[DFT (LDA)] cubic BaRaZrSnO6 (space group F-43m, No. 216) (remark: doubtful): directional harmonic mean hole mass ⟨1/m_h*⟩⁻¹ = 1.204 mₑ
[DFT-PBEsol] tetragonal TiCoAl (space group I4mm, No. 107), -1% uniaxial strain along [001]: cell volume per atom = 13.2 Å3/atom
[DFT-HSE06] Ti2TaVC2 (space group Cm): density of states within about 0.2 eV of the Fermi energy = 0.494 states/eV per atom
[DFT-r2SCAN] tetragonal Ag8Al (space group I4/mmm, No. 139): cell parameter a = 8.640 Å, c = 4.103 Å, D_calc = 9.651 g/cm^3, mean NN distance = 2.845 Å, minimum first-shell distance around Al = 2.857 Å, longest Al bond length in the first coordination shell = 2.865 Å
[DFT-r2SCAN] orthorhombic Ga3SbNAs3 (space group Amm2, No. 38), on the lattice of Ga3AlNAs3: density of states within about 0.2 eV of the Fermi energy = 0.309 states/eV per atom
[PBEsol+SOC] V2Fe (space group Fmmm): density of states within about 0.2 eV of the Fermi energy = 0.995 states/eV per atom, largest atomic spin magnetic moment = 1.498 Bohr magnetons, magnitude of the largest atomic orbital magnetic moment = 0.029 Bohr magnetons
[PET-MAD-S 1.6+D3(BJ) (machine-learned potential)] trigonal InBiCl6 (space group P312, No. 149): second-order elastic constant C44 = 2.07 GPa, Hill-averaged Poisson ratio = 0.318
[DFT-r2SCAN] trigonal FrLi3S2 (space group P-3m1, No. 164): cell volume per atom = 33.6 Å3/atom
[DFT-PBEsol] rhombohedral MgZnSn2O6 (space group R3, No. 146): incompressibility = 156 GPa
[DFT-HSE06] tetragonal Pt2CoAl3 (space group P4/mmm, No. 123), +0.75% uniaxial strain along [110]: calculated band gap E_g = 0.00 eV
[DFT-PBEsol] Ca2MgAsSb (space group Cmc21): heat of formation = -0.99 eV per atom
[DFT-PBEsol] SrMoIr (space group P4/nmm): incompressibility = 78 GPa
[MVS] monoclinic MnNb2O6 (manganese niobate) (space group C2/m, No. 12): magnetization M = 0.56 μ_B/atom
[DFT-HSE06] cubic cadmium telluride, +4.5% shear strain between [001] and [110]: calculated band gap E_g = 1.38 eV; vs measured: unstrained CdTe (β, F-43m): band gap 1.44 eV (300 K)
[HISS] orthorhombic Cs2Na2HfTe4 (space group C222, No. 21): cell volume per atom = 45.1 Å3/atom
[MS2] orthorhombic YMgAl (space group Imma, No. 74), on the lattice of CaMgAl: density of states within about 0.2 eV of the Fermi energy = 0.809 states/eV per atom
[DFT-PBEsol] orthorhombic WTi3 (space group Cmmm, No. 65): softest optical mode frequency at q = 0 (negative if unstable) = -95.35 cm^-1
[DFT-r2SCAN] rhombohedral ScAl2CNO (space group R-3m, No. 166), +3% uniaxial strain along [11-20]: softest optical mode frequency at q = 0 (negative if unstable) = 116.5 cm^-1
[DFT-PBEsol] Ta6CN2 (space group P312): softest optical mode frequency at q = 0 (negative if unstable) = 124.2 cm^-1, phonon contribution to the basal-plane electrical resistivity at 300 K = 26.22 μΩ·cm, e-ph resistivity at 300 K (I ∥ c) = 15.84 μΩ·cm, electron-phonon coupling constant λ = 0.300, electron mean free path at 300 K = 8.232 nm
[DFT-PBEsol] RbBaF3 (space group R3c): softest optical mode frequency at q = 0 (negative if unstable) = 74.07 cm^-1, average high-frequency dielectric constant = 2.150, isotropically averaged refractive index n(λ → ∞) = 1.466, birefringence n_∥ − n_⊥ relative to the optic axis = -0.006
[r2SCAN+SOC] tetragonal YZr2N3 (space group I4/mmm, No. 139), +1% biaxial strain in the (001) plane: cell volume per atom = 13.0 Å3/atom
[DFT-r2SCAN] triclinic Cu4Zn2Sn2Se7S (space group P1, No. 1), at 1.5 GPa: cell volume per atom = 22.2 Å3/atom
[DFT-r2SCAN] tetragonal MgCu2GeTe4 (space group I-42m, No. 121): second-order elastic constant C33 = 67.41 GPa, second-order elastic constant C44 = 29.36 GPa, Hill-averaged Poisson ratio = 0.318, polycrystalline longitudinal sound velocity = 3.900 km s⁻¹, polycrystalline transverse sound velocity = 2.015 km s⁻¹, θ_D from elastic constants = 220.1 K
[DFT-r2SCAN] trigonal TiMo3Si2C6 (space group P3m1, No. 156), -1.5% uniaxial strain along [0001]: cell parameter a = 3.174 Å, c = 16.40 Å, D_calc = 5.383 g/cm^3, mean NN distance = 1.944 Å, minimum first-shell distance around Ti = 1.975 Å, longest Ti bond length in the first coordination shell = 2.105 Å